Q: What does harmonic transition-state theory on optB88-vdW//rev-vdW-DF2 give for the reaction MoOI2* → MoOI* + I* on Mo(110) precovered with 10.7 O per nm² (1.12 nm² cell) (remark: the same calculation in rev-vdW-DF2 missed its lab check on clean surfaces' barriers; the layer rearranges into a higher form than its reference, and a lower one may exist; the layer has a lower arrangement that the search missed; the barrier may be too high, as the path starts above the reactants' lowest state; no saddle, and the path may rise further)?
A: The log10 of the reverse rate constant in s⁻¹ at 300 °C, per site at unit coverages is -8.2.

Q: What does harmonic transition-state theory on rev-vdW-DF2 give for RhH(PF3)2(ads) → Rh(PF3)2(ads) + H(ads) on the Rh(111) surface (remark: this method missed its lab check on barriers)?
A: The log10 of the reverse rate constant in s⁻¹ at 300 °C, per site at unit coverages is 12.6.

Task: estimate the harmonic transition-state theory on rev-vdW-DF2 result for the dissociation step Mo(NH2)I(ad) → MoI(ad) + NH2(ad) on β-Mo2N(001) with mixed Mo/N termination (remark: this method missed its lab check on barriers).
Answer: log10 of the reverse rate constant in s⁻¹ at 300 °C, per site at unit coverages 9.4

Q: What does harmonic transition-state theory on RPBE//rev-vdW-DF2 give for the reaction SiCl3N(C(CH3)(NCH(CH3)2))(CH(CH3)2)* → iPr-amd* + SiCl3* on Ni/Si-terminated NiSi(111) (iPr-amd: N,N'-diisopropylacetamidinate) (remark: only an estimate, as no saddle converged)?
A: The log10 of the reverse rate constant in s⁻¹ at 300 °C, per site at unit coverages is -15.5 and the log10 of the reaction probability per gas-surface collision at 300 °C is -30.1.

Q: What does harmonic transition-state theory on RPBE//rev-vdW-DF2 give for the elementary step N2* → 2N* on Ru(0001) in the presence of 9.8 NH* per nm² (1.02 nm² cell) (remark: the barrier may be too high, as the path starts above the reactants' lowest state; the layer rearranges into a higher form than its reference, and a lower one may exist)?
A: The log10 of the reverse rate constant in s⁻¹ at 300 °C, per site at unit coverages is -3.2 and the log10 of the reactive sticking coefficient at 300 °C, neglecting site blocking by the layer is -30.5.

Task: estimate the harmonic transition-state theory on RPBE//rev-vdW-DF2 result for the elementary step Cl2_ads → 2 Cl_ads at the Si-terminated NiSi2(111) surface (remark: no saddle, as the path falls straight to the products; a reactant or product has no intact minimum).
Answer: log10 of the reverse rate constant in s⁻¹ at 300 °C, per site at unit coverages -17.4

Task: estimate the harmonic transition-state theory on rev-vdW-DF2 result for the reaction AlCl3* + CuI* → AlCl3I* + Cu* on Al-terminated θ-CuAl2(001) (remark: this method missed its lab check on barriers; the surface itself rearranges).
Answer: log10 of the reverse rate constant in s⁻¹ at 300 °C, per site at unit coverages 9.1

Q: What does harmonic transition-state theory on RPBE//rev-vdW-DF2 give for Cl loss from SiH3Cl* to give SiH3* and Cl* on the Si-terminated (111) facet of C54-type TiSi2 already carrying 8.8 Si adatoms per nm² (1.36 nm² cell)?
A: The log10 of the reverse rate constant in s⁻¹ at 300 °C, per site at unit coverages is 0.5 and the log10 of the reaction probability per gas-surface collision at 300 °C is -12.4.

Task: estimate the harmonic transition-state theory on RPBE//rev-vdW-DF2 result for the reaction SiFI2* → SiFI* + I* on Si-terminated MnP-type RhSi(011) (axes b < a < c) (remark: no saddle was found on the path).
Answer: log10 of the reverse rate constant in s⁻¹ at 300 °C, per site at unit coverages 10.2

Task: estimate the harmonic transition-state theory on r²SCAN+rVV10//rev-vdW-DF2 result for the reaction CCN* → CN* + C* on Si-terminated CoSi2(111) (remark: the same calculation in rev-vdW-DF2 missed its lab check on barriers; the surface itself rearranges).
Answer: log10 of the reverse rate constant in s⁻¹ at 300 °C, per site at unit coverages 9.5

Task: estimate the harmonic transition-state theory on optB88-vdW//rev-vdW-DF2 result for the conversion of adsorbed AlH3Cl and adsorbed TaCl4 into adsorbed TaHCl4 and adsorbed AlH2Cl on Al-terminated Al3Ta(110) (remark: the same calculation in rev-vdW-DF2 missed its lab check on barriers; a lower path, on which other bonds change too, may exist).
Answer: log10 of the reverse rate constant in s⁻¹ at 300 °C, per site at unit coverages 6.8

Task: estimate the harmonic transition-state theory on optB88-vdW//rev-vdW-DF2 result for the reaction I2* → 2 I* on Al/Sc-terminated Al3Sc(111) (remark: the same calculation in rev-vdW-DF2 missed its lab check on barriers; no saddle, as the path falls straight to the products; a reactant or product has no intact minimum).
Answer: log10 of the reverse rate constant in s⁻¹ at 300 °C, per site at unit coverages -6.5

Q: What does harmonic transition-state theory on r²SCAN+rVV10//rev-vdW-DF2 give for the surface reaction TiH(CH3)Cl2* + H* → Ti(CH3)Cl2* + H2* on the Al-terminated Al3Ti(110) surface (remark: the same calculation in rev-vdW-DF2 missed its lab check on barriers; may include the slab's own magnetism; the saddle is only one stage's, and another may be higher; DFT didn't follow the whole path)?
A: The log10 of the reverse rate constant in s⁻¹ at 300 °C, per site at unit coverages is 6.3.

Q: What does harmonic transition-state theory on r²SCAN+rVV10//rev-vdW-DF2 give for the reaction NH3* + I* → NH2* + HI* on Al-terminated γ-TiAl(110) (remark: the same calculation in rev-vdW-DF2 missed its lab check on barriers; only an estimate, as no saddle converged; the slab's lower magnetic state isn't used)?
A: The log10 of the reverse rate constant in s⁻¹ at 300 °C, per site at unit coverages is 7.9.

Q: What does harmonic transition-state theory on r²SCAN+rVV10//rev-vdW-DF2 give for the reaction Al(Me-amd)(CH3)2* → Al(CH3)2* + Me-amd* on Al/Co-terminated CoAl(110) (Me-amd: N,N'-dimethylacetamidinate) (remark: the same calculation in rev-vdW-DF2 missed its lab check on barriers; the barrier may be far too high, as the path may not begin at the reactant's lowest pose; the slab's lower magnetic state isn't used)?
A: The log10 of the reverse rate constant in s⁻¹ at 300 °C, per site at unit coverages is 8.0 and the log10 of the reaction probability per gas-surface collision at 300 °C is 0.0.

Q: What does harmonic transition-state theory on RPBE//rev-vdW-DF2 give for the reaction MoH2Cp2* → MoHCp2* + H* on Si-terminated hexagonal MoSi2(10-11) (remark: the surface itself rearranges)?
A: The log10 of the reverse rate constant in s⁻¹ at 300 °C, per site at unit coverages is 9.0.

Q: What does harmonic transition-state theory on r²SCAN+rVV10//rev-vdW-DF2 give for CuI* + B* → Cu* + BI* on Cu(111) (remark: the same calculation in rev-vdW-DF2 missed its lab check on barriers; the saddle is only one stage's, and another may be higher; DFT didn't follow the whole path)?
A: The log10 of the reverse rate constant in s⁻¹ at 300 °C, per site at unit coverages is 12.5.

Task: estimate the harmonic transition-state theory on optB88-vdW//rev-vdW-DF2 result for the surface reaction NbI5* + H* → NbI4* + HI* on the Si-terminated NbSi2(10-12) surface (remark: the same calculation in rev-vdW-DF2 missed its lab check on barriers; the surface itself rearranges; further bonds break past the saddle).
Answer: log10 of the reverse rate constant in s⁻¹ at 300 °C, per site at unit coverages 3.9

Task: estimate the harmonic transition-state theory on rev-vdW-DF2 result for CH3O(ads) → CH3(ads) + O(ads) on Si-terminated TaSi2(10-12) (remark: this method missed its lab check on barriers; the surface itself rearranges; a structure isn't fully relaxed).
Answer: log10 of the reverse rate constant in s⁻¹ at 300 °C, per site at unit coverages -8.2

Q: What does harmonic transition-state theory on optB88-vdW//rev-vdW-DF2 give for H2_ad → 2 H_ad on Ir(111) with a preadsorbed F layer of 7.8 atoms nm⁻² (1.03 nm² cell) (remark: the same calculation in rev-vdW-DF2 missed its lab check on clean surfaces' barriers)?
A: The log10 of the reverse rate constant in s⁻¹ at 300 °C, per site at unit coverages is 11.2 and the log10 of the reactive sticking coefficient at 300 °C, neglecting site blocking by the layer is 0.0.

Q: What does harmonic transition-state theory on r²SCAN+rVV10//rev-vdW-DF2 give for the surface reaction Al(CH3)2(ads) + RhCl3(ads) → Al(CH3)2Cl(ads) + RhCl2(ads) on Al/Rh-terminated RhAl(110) (remark: the same calculation in rev-vdW-DF2 missed its lab check on barriers; close to its periodic image, so may depend on the cell's size; no saddle, as the path falls straight to the products)?
A: The log10 of the reverse rate constant in s⁻¹ at 300 °C, per site at unit coverages is 6.3.

Q: What does harmonic transition-state theory on rev-vdW-DF2 give for the Langmuir–Hinshelwood reaction between Al(CH3CH(CH2)CH3)2* and IrCl(CO)3* yielding Al(CH3CH(CH2)CH3)2Cl* and Ir(CO)3* on the Al/Ir-terminated IrAl(110) slab (remark: this method missed its lab check on barriers; an adsorbate has partly split; only an estimate, as no saddle converged)?
A: The log10 of the reverse rate constant in s⁻¹ at 300 °C, per site at unit coverages is 6.4.

Q: What does harmonic transition-state theory on rev-vdW-DF2 give for the reaction Ru(PF3)2* → Ru(PF3)* + PF3* on Al-terminated RuAl(100) (remark: this method missed its lab check on barriers; an adsorbate has partly split)?
A: The log10 of the reverse rate constant in s⁻¹ at 300 °C, per site at unit coverages is -0.4.

Q: What does harmonic transition-state theory on r²SCAN+rVV10//rev-vdW-DF2 give for SiH3SiH2SiH2 dissociation into SiH2SiH2 and SiH3 on the Ni-terminated (100) surface of δ-Ni2Si (lattice axes b < a < c) (remark: the same calculation in rev-vdW-DF2 missed its lab check on barriers; an earlier saddle may be higher)?
A: The log10 of the reverse rate constant in s⁻¹ at 300 °C, per site at unit coverages is 5.1.

Task: estimate the harmonic transition-state theory on r²SCAN+rVV10//rev-vdW-DF2 result for the reaction Co(tmeda)Cl* → CoCl* + tmeda* on Co/Si-terminated CoSi(100) precovered with 15.4 Si per nm² (1.56 nm² cell, tmeda: tetramethylethylenediamine) (remark: the same calculation in rev-vdW-DF2 missed its lab check on clean surfaces' barriers; the surface itself rearranges; the layer rearranges into a higher form than its reference, and a lower one may exist; an adsorbed state may be short-lived; the saddle has no imaginary mode on a rigid slab; the layer is metastable; a lower path, on which other bonds change too, may exist; DFT didn't follow the whole path; the saddle is mainly another motion than the bond's breaking; the slab's lower magnetic state isn't used).
Answer: log10 of the reverse rate constant in s⁻¹ at 300 °C, per site at unit coverages 5.2

Q: What does harmonic transition-state theory on rev-vdW-DF2 give for O3(ads) → O2(ads) + O(ads) on the Ni(111) surface (remark: this method missed its lab check on barriers; it probably has a faster way to split; no saddle, as the path falls straight to the products)?
A: The log10 of the reverse rate constant in s⁻¹ at 300 °C, per site at unit coverages is -12.6 and the log10 of the reaction probability per gas-surface collision at 300 °C is 0.0.